{"formula": "adsorbate-free α-Al2O3(0001)", "case": "reaction Al(hfac)2* + Hhfac(g) → Al(hfac)3* + H* (on O) at a top Al atom (originally bonded to 3 O), 1.37 nm² cell", "xc": "ωB97M-V//r2SCAN+rVV10", "remark": "not checked against measurements; a state may be metastable; crowded by its periodic images", "energy of reaction for ligand uptake [eV]": -2.61}